Simulation summary

SrPtTeO6 in P312 | DFT (PBEsol) | lowest optical phonon at the zone centre (negative if imaginary): 124.9 cm⁻¹
rhombohedral Sc₂MgSiS₆ in R-3 | SevenNet-0 (machine-learned potential) | lowest optical phonon at the zone centre (negative if imaginary): 117.4 cm⁻¹